Calculated properties

GeLiS4Sc (Pnma, No. 62) (gap: G0W0, wavelength: 589, thickness: 500) was studied in G0W0 from r²SCAN, where its calculated band gap by G0W0 to which the spectrum is moved equals 3.29 eV.